Simulation summary

formula  system  functional  shortest distance from the molecule's C to the surface's Cu [angstrom]  precursor Ru height relative to the top of the undisturbed layer (highest heavy atom) [angstrom]  total Bader charge of the adsorbed molecule [e]
clean Cu(110)  bis(ethylcyclopentadienyl)ruthenium adsorbed on a full inhibitor layer of (dimethylamino)trimethylsilane (bound by SiMe3(NMe2) → SiC5H14N* + ½ H2; 1.9 per nm²), less one molecule per cell,, 1.08 nm² supercell  r2SCAN+rVV10  2.29  -0.3  -0.07